Calculated properties

NbW2Al6 [C222] by PBEsol => density of states N(E) averaged over approximately E$_F$ ± 0.2 eV 0.767 states/eV per atom